crystal, symmetry, system, method, remark, result, expt.
ReSSe, #216, -, WC, -, volume per atom 18.5 Å3/atom, -
AsF3O4Sn3, #146, -, LDA, doubtful: it includes the strain energy of another functional's geometry, enthalpy of formation -1.85 eV/atom, -
AgAlO2, #194, uniaxial [1-100] strain of +2.25%, PBEsol, -, strain energy 4.276 meV per atom; uniaxial stress (tension positive) 5.737 GPa, -
Mo2SnN, R3m, -, HSE12s, -, electronic density of states near the Fermi level (within about 0.2 eV) 0.619 states/eV per atom; Fermi velocity averaged over the Fermi surface 3.576 10⁵ m/s, -
Au2PdZn2, #166, "biaxial ε_∥ = -1%, (0001) plane", r2SCAN, -, strain along the (0001) plane normal 1.311 %, -
NiRu2W, #123, -, optB86b-vdW, -, electronic density of states near the Fermi level (within about 0.4 eV) 0.731 states/eV per atom, -
MgPdTe, #216, -, PBEsol, -, bulk modulus K 85 GPa, -
GeSi, #164, "biaxial ε_∥ = -1.5%, (0001) plane", PET-OMat-S (machine-learned potential), -, volume per atom 21.4 Å3/atom, -
Hg2Mg2STe3, #25, -, PBEsol, -, electron effective mass 0.07 m0, -
chalcopyrite CdP2Sn, #122, -, optB88-vdW, -, enthalpy of formation -0.09 eV/atom, "formation enthalpy = -89.8 kJ/mol, or -0.233 eV/atom"
AuGaSSe, #160, -, rVV10, -, enthalpy of formation -0.13 eV/atom, -
Nb2Ta2Zr, #12, -, PBEsol, without LO-TO splitting, top zone-centre optical mode 153 cm-1, -